First-principles data

amorphous Ga-Zn-O with Ga:Zn = 1:1, Ga atom (neighbours O at 1.83, 1.85, 1.86 and 1.88 Å; nearest metal Zn at 3.01 Å; 6.36 Å from the defect) at an O vacancy holding one H (charge 0; as H on metal; the missing O was bonded to 2 Ga and 2 Zn; nearest metals Zn at 1.8 Å, Ga at 2.1 Å, Zn at 2.6 Å, Ga at 2.8 Å and Zn at 3.1 Å) / r²SCAN (remark: not checked against measurements; a learned potential made the glass; it may ionize in a larger cell; this method's Ga and In couplings were 30 to 70% too small in two measured radicals; the isotropic part lacks core polarization; this form is never the stable one in HSE06) / isotropic average Tr(A)/3 of the ⁶⁹Ga hyperfine tensor: 82.1 MHz / ⁶⁹Ga hyperfine tensor principal component with the smallest absolute value: 81.7 MHz / ⁶⁹Ga hyperfine principal value (intermediate in magnitude): 82.2 MHz / ⁶⁹Ga hyperfine tensor eigenvalue of greatest magnitude: 82.4 MHz